Computed values

Bi7RuO8(NO3)8 in P2 by r²SCAN+rVV10 -> decomposition energy (negative if stable) 67 meV/atom
orthorhombic Hf<sub>3</sub>ReOsHg<sub>2</sub> in Cmcm by r2SCAN -> decomposition energy (negative if stable) 55 meV/atom, total DOS at the Fermi energy 0.48 per eV per atom
cubic KBF<sub>4</sub> in P2<sub>1</sub>3 by r2SCAN -> decomposition energy (negative if stable) 27 meV/atom
CoNi3Ge4 in Pmn21 by r2SCAN -> decomposition energy (negative if stable) -2 meV/atom, total DOS at the Fermi energy 0.32 per eV per atom
rhombohedral Mg<sub>15</sub>Ti<sub>16</sub>RuO<sub>48</sub> in R3 by r2SCAN -> decomposition energy (negative if stable) 43 meV/atom, E<sub>coh</sub> per atom 6.18 eV per atom